{"compound": "Zn₃STe₂", "space_group": "Imm2", "method": "r2SCAN", "ΔEf [eV/atom]": -0.67}
{"compound": "Fe₅PtPdNi", "space_group": "Amm2", "method": "r2SCAN", "remark": "doubtful: it includes the strain energy of another functional's geometry", "ΔEf [eV/atom]": -0.10}
{"compound": "SbTlF₆", "space_group": "R3̄", "method": "r2SCAN", "ΔEf [eV/atom]": -2.47}
{"compound": "CsMg₃ZnNAs₂", "space_group": "Pmm2", "method": "PET-OMat-S (machine-learned potential)", "ΔEf [eV/atom]": -0.39}
{"compound": "CdCr2VO6", "space_group": "R3", "system": "R3 order with 12% unlike pairs", "method": "PBEsol", "ΔEf [eV/atom]": -1.88}
{"compound": "SiI₃At", "space_group": "Pmn2₁", "method": "PET-MAD-S 1.6+D3(BJ) (machine-learned potential)", "ΔEf [eV/atom]": -0.61}
{"compound": "HfTaSnS₆", "space_group": "Cm", "method": "rev-vdW-DF2", "ΔEf [eV/atom]": -1.10}
{"compound": "YCuAl4Ge2", "space_group": "R-3m", "method": "AM05", "remark": "doubtful: it includes the strain energy of another functional's geometry", "ΔEf [eV/atom]": -0.33}
{"compound": "Nb₂Rh₂TlSb", "space_group": "I4̄2d", "method": "PBEsol", "ΔEf [eV/atom]": -0.30}
{"compound": "CaB₂Te₄", "space_group": "I4/m", "method": "PBEsol", "ΔEf [eV/atom]": -0.14}
{"compound": "chalcopyrite magnesium silicon arsenide", "method": "PET-MAD-S 1.6 (machine-learned potential)", "ΔEf [eV/atom]": -0.41}
{"compound": "YAl₅B₂N₈", "space_group": "P3m1", "method": "PET-OMat-S (machine-learned potential)", "ΔEf [eV/atom]": -1.03}
{"compound": "Ni3Al", "space_group": "Cmmm", "method": "HSE06", "remark": "doubtful: it includes the strain energy of another functional's geometry", "ΔEf [eV/atom]": -0.30, "lab value": "Ni3Al (L1_2, Pm-3m): formation enthalpy -37.5 kcal/mol"}
{"compound": "Li4BaAs2", "space_group": "R-3m", "method": "r2SCAN", "ΔEf [eV/atom]": -1.01}
{"compound": "In₅C₃As", "space_group": "P6₃mc", "method": "revTPSS", "remark": "doubtful: it includes the strain energy of another functional's geometry", "ΔEf [eV/atom]": 0.76}
{"compound": "GeHfO₃", "space_group": "R3m", "method": "rSCAN", "ΔEf [eV/atom]": -2.67}